Simulation summary

crystal & system & functional & remark & result \\
\hline
low-cristobalite SiO$_{2}$(101) carrying 4.9 single silanol (≡Si–OH) sites per nm² & etch step (*O)3Si(SH) + HF(g) + H2O(g) → (*O)2SiF(SH) + *OH + H2O(g) (HF breaking the Si-O back bond, with H2O as the proton's relay), in-plane cell area of 1.63 nm² & RPBE//r2SCAN+rVV10 & not checked against measurements & co-adsorption energy of both molecules before reaction (negative if bound) -0.78 eV; reaction energy (from the separated reactants to the separated products) 1.03 eV; reaction energy (from the separated reactants to the separated products, at the best site found) -0.08 eV; reaction energy (from the separated reactants to the adsorbed products, before desorption) 0.81 eV \\
β-Si$_{3}$N$_{4}$(10$\bar{1}$0) slab capped with 4.5 NH$_{2}$/nm² and 4.5 NH/nm² & etch step (*N)3Si(NH2) + HF(g) + HF(g) → (*N)2SiF(NH2) + *NH + HF(g) (HF breaking the Si-N back bond, with a second HF as the proton's relay), in-plane cell area of 1.32 nm² & rev-vdW-DF2//r2SCAN+rVV10 & not checked against measurements; a lower adsorbed state, with the proton already passed, may exist; a proton is already shared or passed in the adsorbed state & co-adsorption energy of both molecules before reaction (negative if bound) -1.91 eV \\
Si(100)-(2×1), with one NH2 and one H on each dimer, and every NH2 on the same side of the row & etch step (*Si)2(*SiH)Si(NH2) + HF(g) + H2O(g) → (*Si)(*SiH)SiF(NH2) + *SiH + H2O(g) (HF breaking the Si-Si back bond, with H2O as the proton's relay), 1.18 nm² cell & HSE06-D3(BJ)//r2SCAN+rVV10 with a ωB97M-V cluster correction & not checked against measurements & co-adsorption energy of both molecules before reaction (negative if bound) -1.24 eV; reaction energy (from the separated reactants to the separated products) -0.77 eV; reaction energy (from the separated reactants to the adsorbed products, before desorption) -1.10 eV \\
Si0.5Ge0.5(100)-(2×1), with one H on each dimer atom & etch step (*Ge)2GeF2 + HF(g) + H2O(g) → (*Ge)GeF3 + *GeH + H2O(g) (HF breaking the Ge-Ge back bond, with H2O as the proton's relay; once the site has reacted with 1 HF), 1.22 nm² cell & HSE06-D3(BJ)//r2SCAN+rVV10 & not checked against measurements; one random arrangement of the alloy & co-adsorption energy of both molecules before reaction (negative if bound) -0.89 eV; reaction energy (from the separated reactants to the separated products) 0.09 eV; reaction energy (from the separated reactants to the adsorbed products, before desorption) -0.25 eV; desorption energy of the gaseous product 0.34 eV \\
amorphous InGaZnO4 with 6.9 OH per nm² & etch step *Zn + *OH + HF(g) + H2O(g) → *Zn-F + H2O(g) + H2O(g) (HF turning OH into H2O, with H2O as the proton's relay, with its F going to Zn), 1.16 nm² cell & HSE06-D3(BJ)//r2SCAN+rVV10 & not checked against measurements; one patch of a glass that a learned potential made; the surface is metastable, as it has a lower form & co-adsorption energy of both molecules before reaction (negative if bound) -1.75 eV; reaction energy (from the separated reactants to the separated products) 0.89 eV; reaction energy (from the separated reactants to the separated products, at the best site found) -0.27 eV; reaction energy (from the separated reactants to the adsorbed products, before desorption) -1.40 eV \\
Ge(111) with a monolayer of H (one on each outermost Ge atom) & etch step (*Ge)SiI3 + HF(g) + H2O(g) → *GeH + H2O(g) + SiI3F(g) (HF breaking the last Si-Ge back bond, with H2O as the proton's relay), in-plane cell area of 1.25 nm² & rev-vdW-DF2//r2SCAN+rVV10 & not checked against measurements & co-adsorption energy of both molecules before reaction (negative if bound) -0.79 eV; reaction energy (from the separated reactants to the separated products) -0.42 eV; reaction energy (from the separated reactants to the adsorbed products, before desorption) -0.97 eV; desorption energy of both gaseous products 0.54 eV \\